AlGaO₃ (space group R3m) (under biaxial strain of -1% in the (0001) plane) was studied in PBE+D3(BJ), where its lattice constant a equals 2.989 Å, its lattice constant c equals 20.16 Å, its density equals 4.621 g/cm³, its mean distance to the nearest neighbour equals 1.849 Å, its shortest distance from Ga to its first shell of neighbours equals 1.831 Å and its longest distance from Ga to its first shell of neighbours equals 1.839 Å. In the lab, KCaF3 (Pnma) shows a density of 2.67 g/cm³ (single crystal, laser host, lightly Yb-doped). potassium calcium fluoride (KCaF₃) (space group Pm3̄m) was studied in DFT (r2SCAN), where its lattice constant a equals 4.426 Å, its density equals 2.608 g/cm³, its mean distance to the nearest neighbour equals 2.396 Å and its mean distance from Ca to its 6 nearest neighbours equals 2.213 Å. As measured, Ge (cubic, Fd-3m) at ambient pressure has a density of 5.323 g/cm³ (298 K). As measured, Ge (diamond, Fd-3m) has a = 5.658 Å (single crystal, 298 K, undoped). Within DFT (PBEsol), alpha-germanium (at p = 3 GPa) is found to have a lattice constant a of 5.597 Å, a density of 5.504 g/cm³, a mean distance to the nearest neighbour of 2.423 Å, a shortest distance from Ge to its first shell of neighbours of 2.423 Å, a longest distance from Ge to its first shell of neighbours of 2.423 Å and a change in volume of -3.967 %. Experimentally, unstrained BeSe (sphalerite, F-43m) has a = 5.139 Å (298 K) and a density of 4.315 g/cm³. Within DFT (PBEsol), zinc-blende beryllium selenide (-0.75% uniaxial deformation along [111]) is found to have a lattice constant a of 5.126 Å, a density of 4.338 g/cm³, a mean distance to the nearest neighbour of 2.213 Å, a shortest distance from Be to its first shell of neighbours of 2.213 Å, a longest distance from Be to its first shell of neighbours of 2.222 Å and a mean transverse strain of 0.131 %.